Relaxed structures from a DFT study of O on S's site at the S core of the 30° Shockley partial in ZnS (F-43m)

They can include metastable forms and reference structures, such as a clean host or a free molecule. Learned potentials proposed many of the starting structures, and made any amorphous part.

The defect in the dipole's cell (OS287Zn288), relaxed in r2SCAN:
576
Lattice="20.4859 -18.6917 0.9476 19.2474 18.6917 -1.1336 0 0 15.2456" pbc="T T T"
Zn 12.67 9.673 -0.459
Zn 25.909 9.768 -0.524
S 12.693 12.034 -0.46
S 25.905 12.075 -0.484
S 21.555 5.831 -0.361
Zn 17.105 6.572 -0.361
Zn 23.733 6.639 -0.42
S 17.102 8.916 -0.396
S 23.72 8.957 -0.439
Zn 19.303 9.707 -0.392
S 19.32 12.043 -0.374
Zn 14.913 12.796 -0.388
Zn 21.525 12.844 -0.402
Zn 21.605 3.504 -0.275
S 21.565 15.174 -0.338
Zn 17.186 15.936 -0.301
S 24.02 -0.403 -0.073
Zn 19.594 0.379 -0.086
Zn 26.147 0.442 -0.105
Zn 12.973 0.314 -0.028
S 21.996 -3.502 0.094
Zn 17.505 -2.734 0.114
Zn 24.189 -2.743 0.115
S 15.326 -3.513 0.217
S 28.748 -3.447 0.22
Zn 28.737 -5.836 0.309
S 13.237 -6.575 0.41
Zn 30.989 -2.779 0.54
Zn 8.86 -5.84 0.561
S 35.444 -3.546 0.627
S 8.915 -3.549 0.687
Zn 11.167 -2.814 0.651
Zn 4.534 -2.709 0.742
S 4.594 -0.376 0.85
S 31.176 -0.399 0.809
S 37.772 -0.412 0.758
Zn 35.606 0.386 0.803
Zn 2.433 0.408 0.914
Zn 9.163 0.282 0.958
S 35.745 2.716 0.984
Zn 4.842 3.511 1.094
Zn 31.468 3.612 1.115
S 9.334 2.654 1.211
S 31.446 5.906 1.185
Zn 29.251 0.631 1.318
Zn 7.127 6.581 1.256
S 29.253 2.876 1.35
S 11.563 5.751 1.415
Zn 27.031 6.714 1.358
S 27.039 9.019 1.37
Zn 24.816 12.867 1.432
Zn 11.575 3.361 1.463
S 24.863 5.867 1.481
Zn 13.766 6.537 1.495
Zn 20.424 6.599 1.542
S 13.778 8.899 1.454
S 20.413 8.932 1.512
Zn 15.985 9.678 1.505
Zn 22.607 9.735 1.471
S 16.01 12.026 1.518
S 22.614 12.059 1.496
Zn 18.222 12.815 1.535
S 16.101 2.67 1.609
S 22.736 2.719 1.638
Zn 18.281 3.465 1.635
Zn 24.885 3.552 1.558
S 18.236 5.806 1.551
S 18.268 15.155 1.598
Zn 20.486 15.959 1.577
S 20.726 -0.402 1.832
S 27.322 -0.385 1.829
Zn 16.272 0.323 1.821
Zn 22.887 0.394 1.815
S 14.128 -0.483 1.881
S 23.089 -15.946 2.026
S 18.668 -3.51 2.007
S 25.352 -3.491 2.04
Zn 20.85 -2.733 1.986
Zn 18.711 -15.173 2.059
S 18.763 -12.842 2.129
S 25.378 -12.832 2.118
Zn 20.974 -12.054 2.101
S 20.987 -9.717 2.121
Zn 23.194 -8.947 2.127
S 23.184 -6.602 2.091
Zn 18.737 -5.836 2.091
Zn 25.389 -5.848 2.129
Zn 14.005 -2.82 2.09
Zn 27.56 -2.755 2.088
Zn 14.407 -12.02 2.214
S 27.625 -9.744 2.194
Zn 16.586 -8.93 2.168
S 16.551 -6.614 2.151
S 29.85 -6.615 2.232
S 14.388 -9.712 2.252
Zn 29.839 -8.991 2.284
Zn 12.154 -5.577 2.281
O 12.151 -3.592 2.253
Zn 10 -8.87 2.396
S 10.005 -6.56 2.448
Zn 32.075 -5.889 2.389
S 32.112 -3.523 2.449
Zn 34.355 -2.773 2.536
S 5.589 -3.51 2.638
Zn 7.803 -2.71 2.577
S 7.847 -0.401 2.745
S 34.482 -0.422 2.698
Zn 32.353 0.43 2.738
Zn 38.883 0.392 2.672
S 1.321 -0.393 2.811
Zn 5.719 0.401 2.762
Zn 34.696 3.533 2.899
S 5.939 2.74 2.999
S 32.481 2.74 3.003
Zn 8.218 3.409 3.111
Zn 30.35 6.697 3.103
S 8.226 5.789 3.167
Zn 28.116 3.648 3.267
S 28.144 5.933 3.251
Zn 10.448 6.534 3.303
S 10.456 8.91 3.255
Zn 25.907 9.767 3.284
S 25.901 12.073 3.325
S 12.763 2.648 3.411
S 14.91 5.792 3.412
S 21.554 5.83 3.449
Zn 17.106 6.572 3.449
Zn 23.732 6.638 3.388
S 17.101 8.916 3.414
S 23.718 8.956 3.37
Zn 12.669 9.671 3.352
Zn 19.302 9.706 3.418
S 12.692 12.033 3.351
S 19.318 12.042 3.437
Zn 14.912 12.796 3.424
Zn 21.523 12.843 3.409
S 26.007 2.748 3.468
Zn 14.949 3.439 3.492
Zn 21.605 3.503 3.534
S 21.559 15.173 3.475
Zn 17.185 15.936 3.511
S 19.434 2.707 3.553
S 10.969 -0.631 3.652
S 17.428 -0.408 3.74
S 24.02 -0.403 3.737
Zn 19.591 0.378 3.721
Zn 26.146 0.442 3.705
Zn 12.995 0.311 3.777
Zn 22.002 -15.169 3.935
S 15.31 -3.522 3.945
S 21.995 -3.502 3.902
Zn 17.492 -2.735 3.879
Zn 24.188 -2.743 3.926
S 19.782 -15.963 3.959
S 22.063 -12.83 4.004
Zn 24.283 -12.061 4.022
Zn 17.682 -12.049 4.041
S 24.303 -9.712 4.036
Zn 19.881 -8.942 4.028
S 19.859 -6.61 3.999
S 26.525 -6.598 4.047
Zn 22.054 -5.841 3.99
S 28.748 -3.447 4.032
Zn 11.165 -2.854 3.973
S 15.475 -12.839 4.107
S 17.681 -9.724 4.069
Zn 26.521 -8.962 4.09
Zn 13.272 -8.896 4.145
S 13.235 -6.586 4.13
Zn 15.429 -5.832 4.06
Zn 28.737 -5.836 4.12
S 11.08 -9.693 4.285
Zn 8.854 -5.835 4.364
S 8.909 -3.548 4.422
S 35.444 -3.546 4.439
Zn 30.989 -2.78 4.352
Zn 4.526 -2.711 4.557
S 31.177 -0.4 4.621
S 37.772 -0.412 4.57
Zn 35.606 0.386 4.615
S 4.587 -0.378 4.659
Zn 2.428 0.409 4.726
Zn 9.179 0.233 4.754
S 35.745 2.716 4.795
Zn 4.842 3.51 4.903
Zn 31.468 3.611 4.925
S 9.346 2.625 5.022
S 31.444 5.904 4.993
Zn 29.25 0.63 5.128
Zn 7.127 6.58 5.062
S 29.253 2.874 5.16
S 11.564 5.751 5.225
Zn 27.02 6.69 5.169
S 27.012 8.991 5.182
Zn 24.818 12.871 5.242
Zn 11.578 3.361 5.275
S 24.852 5.856 5.292
Zn 13.767 6.537 5.305
S 13.778 8.899 5.265
S 20.416 8.939 5.323
Zn 15.985 9.678 5.316
Zn 22.611 9.739 5.281
S 16.011 12.027 5.329
S 22.617 12.063 5.307
Zn 18.222 12.815 5.346
S 16.12 2.706 5.421
S 22.732 2.715 5.448
Zn 18.301 3.485 5.447
Zn 24.881 3.542 5.369
S 18.243 5.821 5.362
Zn 20.432 6.608 5.353
S 18.267 15.155 5.411
Zn 20.484 15.959 5.391
S 20.722 -0.402 5.641
S 27.321 -0.386 5.639
Zn 16.308 0.373 5.635
Zn 22.884 0.39 5.625
S 14.166 -0.413 5.698
S 23.088 -15.946 5.837
S 18.65 -3.504 5.797
Zn 20.838 -2.735 5.788
Zn 18.71 -15.172 5.871
S 18.762 -12.841 5.941
S 25.377 -12.833 5.928
Zn 20.972 -12.054 5.913
S 20.985 -9.717 5.934
Zn 23.192 -8.946 5.938
S 23.183 -6.601 5.903
Zn 18.734 -5.83 5.898
Zn 25.388 -5.848 5.94
S 25.351 -3.491 5.85
Zn 27.56 -2.756 5.899
Zn 14.252 -2.731 5.884
Zn 14.404 -12.015 6.018
S 14.376 -9.704 6.045
S 27.624 -9.744 6.004
Zn 16.578 -8.932 5.976
S 16.546 -6.613 5.959
S 29.85 -6.615 6.043
S 12.118 -3.587 5.994
Zn 29.839 -8.991 6.094
Zn 12.163 -5.867 6.083
Zn 9.968 -8.928 6.208
Zn 32.076 -5.889 6.2
S 9.955 -6.632 6.255
S 32.112 -3.523 6.261
Zn 34.356 -2.773 6.348
S 5.609 -3.506 6.439
Zn 7.84 -2.707 6.351
S 7.848 -0.402 6.547
S 34.482 -0.422 6.51
Zn 32.353 0.429 6.549
Zn 38.883 0.393 6.485
S 1.32 -0.393 6.624
Zn 5.719 0.398 6.564
Zn 34.695 3.534 6.709
S 5.941 2.739 6.807
S 32.48 2.739 6.814
Zn 8.217 3.413 6.905
Zn 30.347 6.682 6.917
S 8.227 5.792 6.972
Zn 28.115 3.639 7.079
S 28.14 5.924 7.063
Zn 10.449 6.536 7.113
S 10.457 8.912 7.065
Zn 25.903 9.766 7.098
S 25.9 12.073 7.136
S 12.77 2.669 7.224
S 14.913 5.804 7.224
Zn 23.733 6.638 7.201
S 17.104 8.923 7.225
S 23.715 8.956 7.182
Zn 12.67 9.672 7.163
Zn 19.305 9.71 7.23
S 12.694 12.034 7.163
S 19.321 12.046 7.248
Zn 14.914 12.796 7.235
Zn 21.527 12.846 7.22
S 26.005 2.743 7.28
Zn 14.956 3.455 7.306
Zn 21.611 3.507 7.347
S 21.555 5.833 7.261
Zn 17.111 6.58 7.261
S 21.569 15.175 7.284
Zn 17.187 15.937 7.324
S 19.441 2.715 7.367
S 10.942 -0.538 7.495
S 24.017 -0.405 7.547
Zn 19.604 0.387 7.535
Zn 26.145 0.438 7.516
S 17.443 -0.399 7.554
Zn 13 0.331 7.602
Zn 22.002 -15.169 7.746
S 21.989 -3.502 7.708
Zn 17.547 -2.725 7.713
Zn 24.183 -2.745 7.734
S 19.781 -15.963 7.771
S 22.062 -12.829 7.816
Zn 24.282 -12.06 7.832
S 24.302 -9.711 7.848
Zn 19.876 -8.939 7.838
S 19.854 -6.607 7.807
Zn 22.051 -5.84 7.8
S 15.378 -3.512 7.793
S 28.747 -3.447 7.843
S 15.471 -12.837 7.915
Zn 17.679 -12.048 7.853
S 17.675 -9.722 7.878
Zn 26.52 -8.962 7.9
S 26.524 -6.597 7.857
Zn 15.434 -5.827 7.87
Zn 28.736 -5.837 7.931
Zn 13.284 -8.945 7.977
S 13.259 -6.644 7.984
Zn 11.042 -2.735 7.972
S 11.078 -9.71 8.098
Zn 8.86 -5.841 8.177
Zn 30.988 -2.78 8.163
S 8.852 -3.546 8.256
S 35.446 -3.545 8.251
Zn 4.541 -2.71 8.361
S 31.177 -0.4 8.433
S 37.772 -0.411 8.383
Zn 35.606 0.389 8.427
S 4.593 -0.377 8.468
Zn 2.432 0.407 8.536
Zn 9.143 0.302 8.57
S 35.742 2.72 8.607
Zn 4.843 3.511 8.711
Zn 31.467 3.604 8.738
S 9.332 2.67 8.838
S 31.444 5.897 8.807
Zn 29.249 0.625 8.941
Zn 7.127 6.583 8.868
S 29.252 2.87 8.973
S 11.565 5.76 9.038
Zn 27.02 6.691 8.98
S 27.013 8.991 8.993
Zn 11.577 3.371 9.085
S 24.853 5.857 9.104
Zn 13.768 6.544 9.118
S 13.78 8.905 9.077
S 20.416 8.94 9.135
Zn 15.988 9.682 9.129
Zn 22.61 9.74 9.094
S 16.014 12.03 9.142
S 22.617 12.064 9.119
Zn 24.819 12.871 9.054
S 16.122 2.709 9.232
Zn 24.883 3.543 9.181
S 18.244 5.823 9.174
Zn 20.433 6.609 9.165
Zn 18.226 12.818 9.158
S 18.275 15.158 9.222
Zn 20.497 15.959 9.203
S 22.735 2.717 9.262
Zn 18.302 3.487 9.259
Zn 16.313 0.375 9.445
Zn 22.89 0.393 9.438
S 14.168 -0.409 9.513
S 20.729 -0.4 9.455
S 27.319 -0.388 9.451
S 23.09 -15.946 9.646
S 18.677 -3.504 9.628
Zn 20.859 -2.732 9.608
Zn 18.709 -15.171 9.683
S 25.378 -12.832 9.738
Zn 20.97 -12.052 9.724
S 20.982 -9.715 9.744
Zn 23.19 -8.946 9.749
S 23.18 -6.6 9.713
Zn 18.737 -5.831 9.714
S 25.347 -3.491 9.661
Zn 27.556 -2.758 9.71
Zn 14.249 -2.726 9.699
S 18.759 -12.839 9.753
Zn 14.408 -12.032 9.837
S 27.625 -9.742 9.813
Zn 16.58 -8.932 9.792
S 16.55 -6.613 9.774
Zn 25.386 -5.848 9.751
S 14.385 -9.725 9.876
Zn 29.84 -8.99 9.905
S 29.85 -6.614 9.854
Zn 12.154 -5.851 9.898
S 12.111 -3.566 9.884
Zn 9.97 -8.93 10.018
Zn 32.076 -5.889 10.012
S 9.955 -6.631 10.068
S 32.112 -3.522 10.072
Zn 34.355 -2.772 10.159
Zn 7.817 -2.698 10.191
S 5.598 -3.506 10.26
S 34.482 -0.422 10.321
Zn 38.887 0.393 10.296
S 1.325 -0.392 10.436
S 7.845 -0.389 10.362
Zn 5.713 0.404 10.381
Zn 32.352 0.43 10.362
Zn 34.695 3.535 10.526
S 5.935 2.744 10.62
S 32.48 2.74 10.629
Zn 8.204 3.437 10.724
Zn 30.347 6.683 10.728
S 8.223 5.808 10.786
Zn 28.115 3.64 10.892
S 28.141 5.924 10.874
Zn 10.45 6.542 10.926
S 10.458 8.917 10.878
Zn 25.904 9.768 10.909
S 25.901 12.075 10.949
S 12.767 2.67 11.033
S 14.913 5.805 11.036
Zn 23.733 6.639 11.013
S 17.105 8.923 11.038
S 23.716 8.957 10.994
Zn 12.671 9.674 10.976
Zn 19.306 9.711 11.043
S 12.694 12.036 10.975
Zn 14.914 12.797 11.047
Zn 21.53 12.848 11.034
S 26.005 2.743 11.092
Zn 14.954 3.455 11.116
S 21.555 5.833 11.073
Zn 17.111 6.58 11.073
S 19.323 12.047 11.061
S 21.577 15.177 11.101
Zn 17.188 15.937 11.133
S 19.441 2.715 11.178
Zn 21.611 3.507 11.159
Zn 19.604 0.386 11.347
Zn 26.147 0.438 11.33
S 10.944 -0.547 11.352
S 17.443 -0.4 11.365
S 24.019 -0.405 11.361
Zn 12.998 0.333 11.416
S 21.992 -3.501 11.531
Zn 17.548 -2.726 11.531
S 19.783 -15.963 11.58
Zn 22.004 -15.17 11.556
S 22.064 -12.83 11.625
Zn 24.284 -12.06 11.643
S 19.855 -6.607 11.624
Zn 22.052 -5.84 11.614
S 15.379 -3.513 11.61
Zn 24.187 -2.745 11.55
S 15.471 -12.835 11.739
Zn 17.679 -12.047 11.666
S 17.676 -9.721 11.695
S 24.303 -9.711 11.657
Zn 26.521 -8.962 11.711
Zn 19.877 -8.939 11.652
S 26.524 -6.597 11.668
Zn 15.434 -5.827 11.684
Zn 28.736 -5.836 11.742
S 28.746 -3.447 11.654
Zn 13.284 -8.944 11.794
S 13.259 -6.642 11.796
S 11.078 -9.71 11.909
Zn 11.05 -2.73 11.886
Zn 8.861 -5.838 11.993
Zn 30.988 -2.779 11.974
S 8.855 -3.543 12.083
S 35.446 -3.545 12.061
Zn 4.552 -2.709 12.191
S 31.176 -0.399 12.244
S 37.773 -0.411 12.193
Zn 35.607 0.386 12.238
S 4.599 -0.375 12.288
Zn 9.125 0.314 12.371
Zn 2.436 0.407 12.351
S 35.746 2.716 12.419
Zn 4.841 3.512 12.526
S 9.325 2.677 12.646
Zn 31.468 3.612 12.552
S 31.444 5.906 12.622
Zn 7.126 6.587 12.687
Zn 29.251 0.631 12.755
S 29.253 2.876 12.786
S 11.563 5.759 12.849
Zn 27.02 6.691 12.791
S 27.013 8.992 12.803
Zn 11.572 3.37 12.893
S 24.853 5.856 12.916
Zn 13.768 6.54 12.931
S 13.779 8.902 12.889
S 20.419 8.94 12.947
Zn 15.987 9.679 12.941
Zn 22.614 9.743 12.907
S 22.623 12.067 12.932
Zn 24.826 12.879 12.867
S 16.118 2.705 13.043
Zn 24.882 3.543 12.993
S 18.243 5.821 12.986
Zn 20.433 6.609 12.977
S 16.012 12.028 12.953
Zn 18.224 12.816 12.969
S 18.27 15.156 13.032
Zn 20.488 15.959 13.011
S 22.733 2.716 13.074
Zn 18.299 3.484 13.07
S 14.166 -0.417 13.323
S 20.725 -0.402 13.268
S 27.321 -0.385 13.264
Zn 16.307 0.371 13.255
Zn 22.886 0.391 13.25
Zn 20.845 -2.734 13.426
S 23.089 -15.946 13.459
Zn 18.711 -15.172 13.493
Zn 20.973 -12.054 13.535
S 23.184 -6.602 13.525
Zn 18.735 -5.83 13.529
S 18.659 -3.503 13.457
S 25.352 -3.491 13.474
Zn 27.56 -2.756 13.522
Zn 14.251 -2.738 13.519
S 18.763 -12.841 13.563
S 25.378 -12.831 13.55
S 20.986 -9.717 13.554
S 27.624 -9.739 13.627
Zn 16.577 -8.929 13.607
Zn 23.194 -8.947 13.56
S 16.547 -6.611 13.589
Zn 25.389 -5.848 13.563
Zn 14.403 -12.01 13.657
S 14.375 -9.699 13.708
Zn 29.839 -8.989 13.718
S 29.85 -6.613 13.666
Zn 12.165 -5.859 13.713
Zn 9.969 -8.927 13.827
Zn 32.076 -5.888 13.823
S 12.122 -3.581 13.779
S 9.957 -6.63 13.88
S 32.112 -3.522 13.883
Zn 34.355 -2.772 13.969
Zn 7.872 -2.692 14.037
S 5.632 -3.498 14.084
S 34.482 -0.422 14.132
Zn 38.885 0.393 14.107
S 1.323 -0.392 14.247
S 7.864 -0.382 14.185
Zn 5.727 0.401 14.199
Zn 32.353 0.43 14.172
Zn 34.697 3.533 14.334
S 5.936 2.743 14.433
S 32.482 2.74 14.439
Zn 8.207 3.429 14.544
Zn 30.35 6.7 14.543
S 8.224 5.803 14.601
Zn 28.116 3.649 14.704
S 28.145 5.935 14.687
Zn 10.449 6.538 14.739
S 10.457 8.914 14.689
S 12.755 2.65 14.842
S 14.908 5.791 14.848
S 26.007 2.748 14.904
Zn 14.944 3.437 14.928
S 19.435 2.708 14.99
S 10.964 -0.662 15.222
S 17.433 -0.409 15.177
S 19.783 -15.963 15.392
Zn 22.004 -15.169 15.369
S 22.064 -12.83 15.437
S 19.86 -6.61 15.433
Zn 22.055 -5.841 15.425
S 15.476 -12.838 15.544
Zn 24.284 -12.061 15.456
Zn 17.683 -12.049 15.476
S 17.681 -9.724 15.503
S 24.304 -9.712 15.47
Zn 26.521 -8.962 15.525
Zn 19.881 -8.942 15.461
S 26.525 -6.597 15.481
Zn 15.43 -5.821 15.493
Zn 13.272 -8.886 15.629
S 11.08 -9.69 15.724
